DFT results

formula, case, theory, remark, result
low-density amorphous InGaZnO₄ (4.75 g/cm³), "Zn atom (bonded to 4 O; 3.93 Å from the defect) at an O vacancy holding two H (charge 0; as two H on metals; the missing O was bonded to 2 In and 1 Ga; nearest metals Ga at 1.9 Å, In at 2.3 Å, In at 2.3 Å, In at 3.5 Å and Zn at 4.0 Å)", LAK on r2SCAN geometries, such values missed their lab check; a learned potential made the glass, C_Q(⁶⁷Zn) 28.3 MHz
OH-terminated amorphous SiO₂ (4.1 OH/nm²), "reaction O-H* + (O)2HfCl2* → (O)3HfCl* + HCl (later ligand exchange; following O-H* + HfCl4 → O-HfCl3* + HCl and then O-H* + O-HfCl3* → (O)2HfCl2* + HCl; the grafted Hf is bonded to two O and one OH of the surface), 1.45 nm² surface cell", ωB97M-V//r2SCAN+rVV10, r2SCAN+rVV10 missed its lab check on barriers; one patch of a glass that a learned potential made, "barrier height 0.94 eV; ΔE‡_rev (adsorbed products) 0.21 eV; Ea,overall incl. desorption (largest energy increase from any state to a later one) 1.27 eV"